Computed values

With r2SCAN, we obtain for the (001) surface of TiGeSi (C2/c) (film thickness 10.8 Å) a DOS near EF (about ±0.2 eV) of 0.576 states/eV per atom.
With PBEsol, we obtain for AgCo (P-6m2) a DOS near EF (about ±0.2 eV) of 1.176 states/eV per atom, a mean magnitude of the group velocity on the Fermi surface of 2.961 10⁵ m/s, a near-EF spin polarization of -74.89 % and a maximum local spin moment of 1.874 μB.